{"formula": "Na2Ga2S3", "sg": "C2/m", "xc": "r²SCAN+rVV10", "bulk modulus [GPa]": 40}